First-principles data

r²SCAN+rVV10 predicts that Hf-Al-O-N glass (cation ratio Hf:Al = 92:8, N/(N+O) = 0.27) (remark: a learned potential made the glass; this method failed its lab check; its conductivities tend to be low) has a κ<sub>AF</sub> at 600 K of 0.967 W m-1 K-1.

r²SCAN+rVV10 gives BiGaTeO<sub>x</sub> glass (Bi:Ga:Te = 46:40:14) (remark: a learned potential made the glass; this method failed its lab check; its conductivities tend to be low) a κ<sub>AF</sub> at 100 K of 0.274 W m-1 K-1, a κ<sub>AF</sub> at 150 K of 0.354 W m-1 K-1, a κ<sub>AF</sub> at 200 K of 0.411 W m-1 K-1, a κ<sub>AF</sub> at 250 K of 0.450 W m-1 K-1, a κ<sub>AF</sub> at 400 K of 0.513 W m-1 K-1 and a κ<sub>AF</sub> at 500 K of 0.533 W m-1 K-1.

r²SCAN+rVV10 predicts that amorphous La40Sr36Zr24 oxide (remark: a learned potential made the glass; this method failed its lab check; its conductivities tend to be low) has a κ<sub>AF</sub> at 100 K of 0.426 W m-1 K-1, a κ<sub>AF</sub> at 150 K of 0.553 W m-1 K-1, a κ<sub>AF</sub> at 200 K of 0.635 W m-1 K-1, a κ<sub>AF</sub> at 250 K of 0.689 W m-1 K-1, a κ<sub>AF</sub> at 400 K of 0.766 W m-1 K-1 and a κ<sub>AF</sub> at 500 K of 0.787 W m-1 K-1.

r²SCAN+rVV10 predicts that amorphous Si73H27 at 1.958 g/cm³ (remark: a learned potential made the glass; this method failed its lab check; its conductivities tend to be low) has a κ<sub>AF</sub> at 100 K of 0.319 W m-1 K-1, a κ<sub>AF</sub> at 150 K of 0.408 W m-1 K-1, a κ<sub>AF</sub> at 200 K of 0.460 W m-1 K-1, a κ<sub>AF</sub> at 250 K of 0.492 W m-1 K-1, a κ<sub>AF</sub> at 400 K of 0.537 W m-1 K-1 and a κ<sub>AF</sub> at 500 K of 0.549 W m-1 K-1.

r²SCAN+rVV10 predicts that silicon glass (mass density 2.262 g cm⁻³) (remark: a learned potential made the glass; this method failed its lab check; its conductivities tend to be low) has a κ<sub>AF</sub> at 600 K of 0.937 W m-1 K-1.

r²SCAN+rVV10 gives HfSrScO<sub>x</sub> glass (Hf:Sr:Sc = 53:30:17) (remark: a learned potential made the glass; this method failed its lab check; its conductivities tend to be low) a κ<sub>AF</sub> at 100 K of 0.381 W m-1 K-1, a κ<sub>AF</sub> at 150 K of 0.512 W m-1 K-1, a κ<sub>AF</sub> at 200 K of 0.607 W m-1 K-1, a κ<sub>AF</sub> at 250 K of 0.673 W m-1 K-1, a κ<sub>AF</sub> at 400 K of 0.777 W m-1 K-1 and a κ<sub>AF</sub> at 500 K of 0.808 W m-1 K-1.

r²SCAN+rVV10 gives ZrHfLaSiO<sub>x</sub> glass (Zr:Hf:La:Si = 56:23:13:8) (remark: a learned potential made the glass; this method failed its lab check; its conductivities tend to be low) a κ<sub>AF</sub> at 600 K of 0.989 W m-1 K-1.

r²SCAN+rVV10 gives Hf-Al-O-N glass (cation ratio Hf:Al = 79:21, N/(N+O) = 0.07) (remark: a learned potential made the glass; this method failed its lab check; its conductivities tend to be low) a κ<sub>AF</sub> at 600 K of 1.01 W m-1 K-1.

r²SCAN+rVV10 predicts that amorphous Si37Ge10Te53 (remark: a learned potential made the glass; this method failed its lab check; its conductivities tend to be low) has a κ<sub>AF</sub> at 600 K of 0.133 W m-1 K-1.

r²SCAN+rVV10 predicts that TaGeBaO<sub>x</sub> glass (Ta:Ge:Ba = 67:24:9) (remark: a learned potential made the glass; this method failed its lab check; its conductivities tend to be low) has a κ<sub>AF</sub> at 100 K of 0.334 W m-1 K-1, a κ<sub>AF</sub> at 150 K of 0.440 W m-1 K-1, a κ<sub>AF</sub> at 200 K of 0.516 W m-1 K-1, a κ<sub>AF</sub> at 250 K of 0.571 W m-1 K-1, a κ<sub>AF</sub> at 400 K of 0.667 W m-1 K-1 and a κ<sub>AF</sub> at 500 K of 0.699 W m-1 K-1.

r²SCAN+rVV10 predicts that SiBZrO<sub>x</sub> glass (Si:B:Zr = 52:25:23) (remark: a learned potential made the glass; this method failed its lab check; its conductivities tend to be low) has a κ<sub>AF</sub> at 600 K of 0.832 W m-1 K-1.

r²SCAN+rVV10 predicts that SiO<sub>2</sub>-CaO glass (44.6 mol% CaO, balance SiO<sub>2</sub>) (remark: a learned potential made the glass; this method failed its lab check; its conductivities tend to be low) has a κ<sub>AF</sub> at 100 K of 0.458 W m-1 K-1, a κ<sub>AF</sub> at 150 K of 0.612 W m-1 K-1, a κ<sub>AF</sub> at 200 K of 0.709 W m-1 K-1, a κ<sub>AF</sub> at 250 K of 0.774 W m-1 K-1, a κ<sub>AF</sub> at 400 K of 0.883 W m-1 K-1 and a κ<sub>AF</sub> at 500 K of 0.921 W m-1 K-1.

r²SCAN+rVV10 predicts that B<sub>0.342</sub>C<sub>0.658</sub>:H glass (27 at.% H, mass density 2.007 g cm⁻³) (remark: a learned potential made the glass; this method failed its lab check; its conductivities tend to be low) has a κ<sub>AF</sub> at 100 K of 0.388 W m-1 K-1, a κ<sub>AF</sub> at 150 K of 0.656 W m-1 K-1, a κ<sub>AF</sub> at 200 K of 0.898 W m-1 K-1, a κ<sub>AF</sub> at 250 K of 1.10 W m-1 K-1, a κ<sub>AF</sub> at 400 K of 1.51 W m-1 K-1 and a κ<sub>AF</sub> at 500 K of 1.67 W m-1 K-1.

r²SCAN+rVV10 gives amorphous Zr50Ta19Ti17Al14 oxide (remark: a learned potential made the glass; this method failed its lab check; its conductivities tend to be low) a κ<sub>AF</sub> at 600 K of 1.14 W m-1 K-1.

r²SCAN+rVV10 predicts that amorphous Sn40In36Si24 oxide (remark: a learned potential made the glass; this method failed its lab check; its conductivities tend to be low) has a κ<sub>AF</sub> at 100 K of 0.389 W m-1 K-1, a κ<sub>AF</sub> at 150 K of 0.506 W m-1 K-1, a κ<sub>AF</sub> at 200 K of 0.584 W m-1 K-1, a κ<sub>AF</sub> at 250 K of 0.638 W m-1 K-1, a κ<sub>AF</sub> at 400 K of 0.723 W m-1 K-1 and a κ<sub>AF</sub> at 500 K of 0.750 W m-1 K-1.

r²SCAN+rVV10 gives TiLaO<sub>x</sub> glass (Ti:La = 59:41) (remark: a learned potential made the glass; this method failed its lab check; its conductivities tend to be low) a κ<sub>AF</sub> at 100 K of 0.403 W m-1 K-1, a κ<sub>AF</sub> at 150 K of 0.562 W m-1 K-1, a κ<sub>AF</sub> at 200 K of 0.679 W m-1 K-1, a κ<sub>AF</sub> at 250 K of 0.763 W m-1 K-1, a κ<sub>AF</sub> at 400 K of 0.898 W m-1 K-1 and a κ<sub>AF</sub> at 500 K of 0.940 W m-1 K-1.